Calculated properties

ordered GaP₀.₂As₀.₆Sb₀.₂ (space group #160), uniaxially strained by +2.25% along [112̄0] by HSE06 hybrid DFT → calculated minimum direct band gap 0.268 eV